When the initial uptake of (tert-butyl)phosphine with no inhibitor on Ge(100)-(2×1), with one H on each dimer atom versus amorphous SiO2 with 4.1 OH per nm² (precursor at 10 Pa) is calculated with transition-state theory on rev-vdW-DF2//r2SCAN+rVV10 (no better than guessing on published processes) (remark: this method missed its lab check on sticking probabilities; first steps on ideal surfaces, not a film's selectivity; one patch of a glass that a learned potential made; the limits are for a further step that takes 1 s or no time; the slab has a lower form; this approach missed its lab check on selectivity; uptake on SiO2 may be too low), the decadic logarithm of the rate of uptake on H-terminated Ge normalised to that on SiO2 (lower bound, 400 °C) is 3.1, the decadic logarithm of the rate of uptake on H-terminated Ge normalised to that on SiO2 (lower bound, 500 °C) is 2.8, the decadic logarithm of the rate of uptake on H-terminated Ge normalised to that on SiO2 (lower bound, 600 °C) is 2.6, the upper limit at 400 °C of log10(uptake rate on H-terminated Ge / uptake rate on SiO2) is 10.1, the upper limit at 500 °C of log10(uptake rate on H-terminated Ge / uptake rate on SiO2) is 8.9 and the upper limit at 600 °C of log10(uptake rate on H-terminated Ge / uptake rate on SiO2) is 8.0.